Calculated properties

1. the aqueous cleavage of the Si-Si bond of SiHF2-SiH3 (a cluster model of silicon) by acid hydrolysis with H3O⁺, 3 further explicit waters, etchant at 1 mol/L, associative path: ωB97M-V/SMD//B3LYP-D4 (remark: this method missed its lab check; probably too high, as the hydronium must stay beside the bond) gas-phase electronic term ΔE‡_gas of the Gibbs energy of activation at 25 °C 229.8 kJ/mol, continuum solvation component of the Gibbs free energy barrier at 25 °C -148.3 kJ/mol, zero-point component ΔE_ZPE of the Gibbs activation energy at 25 °C 10.8 kJ/mol, ΔH_therm contribution to ΔG‡(25 °C) -6.2 kJ/mol, −TΔS‡ at 25 °C 64.6 kJ/mol
2. gaseous TiClI, name: chloroiodotitanium: binary-encounter-Bethe (BEB) theory on G0W0 levels//ωB97X-D3(BJ) (remark: not checked against measurements) maximum total electron-impact ionization cross section 13.0 Å², electron energy at the ionization cross section maximum 60 eV
3. amorphous 1:1:4 indium-gallium-zinc oxide, metal atom (of those within 4 Å) whose 1s level changes most at interstitial H (charge +1): LAK on r²SCAN geometries (remark: such values missed their lab check, which had only other elements; a learned potential made the glass; most sites include a lasting rearrangement of the glass) average absolute ¹¹⁵In quadrupole coupling constant C_Q over 5 sites occupied by In 271 MHz, minimum magnitude of the ¹¹⁵In quadrupolar coupling constant C_Q over 5 In sites 216 MHz, highest absolute value of C_Q(¹¹⁵In) across 5 sites occupied by indium 358 MHz, 1σ spread in the magnitude of C_Q(¹¹⁵In) across 5 In sites 56 MHz
4. gas-phase dissociative ionization e⁻ + MoCl2(NMe2) → MoCl2 + NMe2⁺ (rearranged) + 2 e⁻: r²SCAN-D4//ωB97X-D3(BJ) (remark: not checked against measurements) 0 K thermochemical limit for the reaction 9.28 eV
5. a single Al adatom at an A step (with a square microfacet) of Ti(0001): transition-state theory on RPBE with PBEsol's prefactor (remark: the same calculation in r2SCAN+rVV10 missed its lab check on barriers; the prefactor is assumed, and may be tenfold off) kex,down per path (T = 25 °C) 2.7e+07 s⁻¹, kex,down per path (T = 100 °C) 3e+08 s⁻¹, kex,down per path (T = 250 °C) 4.6e+09 s⁻¹, kex,down per path (T = 400 °C) 2.1e+10 s⁻¹
6. ZrCp(NMe2)3 adsorbed on bare wurtzite ZnO(10-10), coverage 0.54 per nm², intact: r²SCAN+rVV10 (remark: partly dissociated, with a bond stretched by over 18%) net QTAIM charge of the adsorbate 0.23 e, adsorption-induced vacuum level shift -0.78 eV
7. reaction Al(CH3)3Cl* → Al(CH3)2Cl* + CH3* on Al/Cu-terminated η2-CuAl(001) (axes b < c < a): harmonic transition-state theory on r²SCAN+rVV10//rev-vdW-DF2 (remark: the same calculation in rev-vdW-DF2 missed its lab check on barriers; further bonds break past the saddle) log10 kf(200 °C) in s⁻¹ 10.7, log10 kf(300 °C) in s⁻¹ 10.9, log10 kf(400 °C) in s⁻¹ 11.0, log10 of the backward rate constant in site⁻¹ s⁻¹ at 300 °C and unit coverages 4.3
8. O2 molecule at an interstitial site in amorphous InGaZnO with an In:Ga:Zn ratio of 3:1:1, mean over near-void sites: HSE06 (relaxed in HSE06) (remark: a learned potential made the glass; not checked against measurements, and a related check on crystals missed) effective electron correlation energy (U) 0.21 eV